Calculated properties

the gas-phase dissociative ionization e⁻ + Cu(NMe2) → Cu + NMe2⁺ (rearranged) + 2 e⁻ was studied in ωB97M-V//ωB97X-D3(BJ) (remark: not checked against measurements), where its thermochemical threshold E$_{th}$(0 K) equals 7.62 eV.
Within r2SCAN+rVV10, an N atom (bonded to 2 C and Hf; one of 2 alike) of intact adsorbed Hf(NEtMe)4 on p(2×1)-O/Mo(110) (0.5 ML, threefold hollow) (adsorbate coverage of 0.55 per nm²) (remark: at best metastable, as a reacted form is lower) is found to have a shortest N–C bond of 1.45 angstrom, a max. N-C bond distance of 1.47 angstrom, a d_N-Hf of 2.08 angstrom and a height z (z = 0 at the top heavy atom of the adsorbate-free surface) of 2.8 angstrom.